Computed values

Crystal & Space group & System & Method & Remark & Result \\
\hline
the gas-phase ion-pair formation e⁻ + InMe(SMe) → InMe⁺ + SMe⁻ + e⁻ & - & - & CCSD(T)//ωB97X-D3(BJ) & not checked against measurements & thermochemical reaction threshold ΔE(0 K) 7.13 eV \\
W at the coincidence interface between Ru(0001) and bcc Ta(110) & - & area per solute 0.76 nm², surface cell ratio 6:5, relative rotation 19.5°, residual Ta strain 0.2% / -1.8% & r2SCAN & not checked against measurements; an idealized interface, with no sites tried inside the Ta; the conductor would break within itself first & ΔE_seg (free surface) for a solute moving from a bulk Ru substitutional site onto the Ru fracture surface, negative if bound -0.38 eV \\
aqueous conversion of [RuF2(OH)4]²⁻ (octahedral, triplet) to [RuF2(OH)4]²⁻ (octahedral, singlet) & - & - & PBE0-D3(BJ)/SMD//B3LYP-D4 with no outer waters & not checked against measurements & standard Gibbs energy change at 25 °C 76.4 kJ mol⁻¹ \\
Zn5Rh8B4 & Cmmm, orthorhombic & r2SCAN-optimized geometry with lattice parameters c < a < b & r2SCAN & - & average carrier speed at the Fermi level 5.89 ×10⁵ m/s \\
aqueous Si(NH2)3-N(CH3)SiH3 + OH⁻ reaction (Si–N cleavage, SiCN cluster model) & - & 3 additional explicit H₂O, etchant at 1 mol L⁻¹, associative reaction path & PBE0-D3(BJ)/SMD//B3LYP-D4 & this method missed its lab check & Gibbs energy of the fourth transition state relative to the separated reactants (Si-N breaks and 2 H transfers, 25 °C) 60.7 kJ/mol; Gibbs free energy of the product complex relative to the separated reactants at 25 °C -28.1 kJ mol⁻¹ \\
Ge(100) 2×1 with each dimer SH-capped on one atom and H-capped on the other, the SH-capped atoms all on the same side of the row & - & etch step (*Ge)2(*GeH)Ge(SH) + HF(g) + HF(g) → (*Ge)2(*GeH)GeF + HF(g) + H2S(g) (HF replacing SH, with a second HF as the proton's relay), at a site where one Ge atom starts bonded to S at 2.26, Ge at 2.45, Ge at 2.46, Ge at 2.50 Å, 1.28 nm² cell & transition-state theory on ωB97M-V//r²SCAN+rVV10 & r2SCAN+rVV10 missed its lab check on barriers; the products lie above the transition state & log10 of the first-order rate constant in s⁻¹ for reaction of the adsorbed reactant at 25 °C -3.1; log10 of the first-order rate constant in s⁻¹ for reaction of the adsorbed reactant at 250 °C 3.3; log10 of the first-order rate constant in s⁻¹ for reaction of the adsorbed reactant at 600 °C 6.7 \\
a-SiO2 (4.1 OH/nm²) & - & reaction Ru(acac)2(CO)2 → Ru(acac)2(CO)* + CO (Ru(acac)2(CO)2 = bis(acetylacetonato)dicarbonylruthenium) at a full inhibitor layer of acetic acid (bound by AcOH + OH* → C2H3O2* + H2O; 3.4 per nm²), less one molecule per cell,, slab cell with a surface area of 1.45 nm² & r²SCAN+rVV10 & one patch of a glass that a learned potential made; the slab has a lower form & q_Bader of the reacting O atom at the transition state -1.67 e; q_Bader of the reacting Ru atom at the transition state 1.39 e; q_Bader of the reacting C atom at the transition state 1.18 e \\
zinc-blende InAs & F-43m & S on As's site, charge +1 & r2SCAN & the host's gap nearly or wholly closes in this functional & harmonic sulfur–indium stretch constant for the 4 closest indium atoms 2.1 eV/Å² \\
D019 Ir3W & P6_3/mmc, hexagonal & r²SCAN geometry & HSE06 & - & average carrier speed at the Fermi level 6.05 ×10⁵ m/s \\
amorphous In-Ga-Zn oxide (In:Ga:Zn = 1:1:4) & - & Zn atom (bonded to 4 O; 3.45 Å from the defect) at an O vacancy holding one H (charge -1; as H on metal; the missing O was bonded to 1 Ga and 3 Zn; nearest metals Ga at 1.7 Å, Zn at 2.0 Å, Zn at 2.5 Å, Zn at 2.6 Å and Zn at 3.3 Å) & r2SCAN & such values missed their lab check; a learned potential made the glass; it may ionize in a larger cell; metals trap two of the electrons, and in HSE06 such forms are almost never as stable as charge +1; includes a lasting rearrangement of the glass & ⁶⁷Zn quadrupole coupling constant (C_Q) 18.6 MHz; ηQ 0.40 \\
Si-terminated IrSi(011) with one Si atom in the surface plane replaced by W & - & axis convention b < a < c & RPBE on rescaled rev-vdW-DF2 geometries & the same calculation in rev-vdW-DF2 missed its lab check on pure metals; reference state: a whole plane shifted sideways, so it may depend on the slab's size & impurity segregation energy, E(this site) − E(same site type 4.5 Å deep) 0.85 eV \\
amorphous Al2O3 with 7.2 OH per nm² & - & Cl atom (bonded to Zr, and to Al of the surface) of intact adsorbed ZrCl4, coverage 0.90 per nm² & PBEsol ΔSCF on r²SCAN+rVV10 geometries & not checked against measurements; one small patch, and a learned potential made the glass; the surface is metastable, as it has a lower form; a bond of the surface opens & Cl 2p3/2 binding energy shift relative to Cl bonded to Zr in gas-phase ZrCl4 -2.36 eV \\
amorphous 2:2:1 indium-gallium-zinc oxide & - & O atom (bonded to 1 In, 2 Ga and 1 Zn; to 1 In and 2 Zn without the defect; 3.46 Å from the defect) at interstitial H (charge -1; as a hydroxyl; nearest metals In at 2.5 Å, Zn at 2.5 Å, In at 2.9 Å, Zn at 3.0 Å and In at 3.2 Å) & LAK on r²SCAN geometries & such values missed their lab check; a learned potential made the glass; metals trap two of the electrons, and in HSE06 such forms are almost never as stable as charge +1; includes a lasting rearrangement of the glass & ¹⁷O QCC (C_Q) 2.94 MHz \\
tantalum metal & Im-3m, cubic & Sn_Ta & r2SCAN & - & ΔV_rel, 216-site supercell 3.0 Å^3; d_min(defect–Ta) 2.95 angstrom; net atomic charge of the Sn defect atom from Bader analysis -0.83 e \\
amorphous 3:2:1 indium-gallium-zinc oxide & - & 14 O atoms (those within 4 Å of the defect) at an O vacancy holding one H (charge -1; as H on metal; the missing O was bonded to 2 In, 1 Ga and 1 Zn; nearest metals Ga at 2.1 Å, In at 2.1 Å, Zn at 2.4 Å, In at 2.5 Å and In at 3.6 Å) & r2SCAN & not checked against measurements; a learned potential made the glass; metals trap two of the electrons, and in HSE06 such forms are almost never as stable as charge +1; includes a lasting rearrangement of the glass; without the cell's charged background, about 0.2 eV higher per unit of positive charge & mean O 1s binding energy shift in the initial-state approximation, relative to the same atoms without the defect -0.18 eV \\
the gas-phase dissociative ionization e⁻ + AlPhCl → AlPh⁺ + Cl + 2 e⁻ & - & - & r²SCAN-D4//ωB97X-D3(BJ) & not checked against measurements & thermochemical reaction threshold ΔE(0 K) 11.26 eV \\